Simulation summary

Within PBEsol+U, Rh₄CdZnO₈ (F4̄3m) is found to have an average electron effective mass of 0.83 m0. Within DFT-LDA, Ag₅PS₄ (Cmc2₁) is found to have an average electron effective mass of 0.24 m0. Within PBE+D4, rorisite (CaFCl) (P4/nmm) is found to have an average electron effective mass of 0.71 m0. Ga₂Al₃YN₆ (Pmm2) was studied in DFT (PBE), where its average electron effective mass equals 0.39 m0. A sheet of AlSe (C2/m) (2 layers) was studied in DFT-LDA, where its average electron effective mass equals 0.35 m0. Within DFT (PBEsol), TiSnSi2O8 (P3) is found to have an average electron effective mass of 2.61 m0. Within PBE+D3(BJ), a sheet of SnHgSe2 (Cm) (2 layers) is found to have an average electron effective mass of 0.30 m0. Within DFT (PBE), an ultrathin sheet of Pt₂Sn₂Se₅S₃ is found to have an average electron effective mass of 0.66 m0. Within DFT (PBE), GaInSc₃N₅ (Cm) (remark: doubtful) is found to have an average electron effective mass of 0.71 m0. AgBiPCl (R3m) was studied in PBEsol+D3 (remark: doubtful), where its average electron effective mass equals 0.45 m0. A sheet of InS (P63/mmc) (3 layers) was studied in PBE+D3(BJ), where its average electron effective mass equals 0.21 m0. Ga₃Te₂S (C2/m) was studied in PBE+D3(BJ), where its average electron effective mass equals 0.26 m0. An ultrathin sheet of tin monoxide (Pmn2₁) (1L nanosheet) was studied in rev-vdW-DF2 (remark: doubtful), where its average electron effective mass equals 0.57 m0. Sn₂CdCaO₆ (R3) was studied in DFT-LDA, where its average electron effective mass equals 0.24 m0. YLuO3 (P3m1) was studied in r2SCAN meta-GGA, where its average electron effective mass equals 0.81 m0. tungsten disulfide (P6₃/mmc) was studied in PBE+D3(BJ), where its average electron effective mass equals 0.50 m0.